Simulation summary

Within SCAN, TaNb2Cr3N6 (space group P31m, No. 157) (remark: doubtful: it includes the strain energy of another functional's geometry) is found to have a heat of formation of -0.74 eV/atom. Within LDA, Br substituting for S (next to 3 Zr) in ZrTiS4 (space group P-3m1) (1 in 16) (remark: doubtful: it includes the strain energy of another functional's geometry) is found to have a substitutional energy of -0.36 eV. Within r²SCAN+D3(BJ), a sheet of Sb2Se2Te (space group R-3m) (1 layer) is found to have a valence band maximum below the vacuum level of 5.61 eV. In5NP2As2(11-20) (space group R3m, No. 160) (4.2 Å thin film) was studied in PBE, where its nearest-neighbor distance averaged over all atoms equals 2.423 Å, its slab thickness between the outermost nuclei equals 3.023 Å and its shortest nearest-neighbor distance equals 2.091 Å.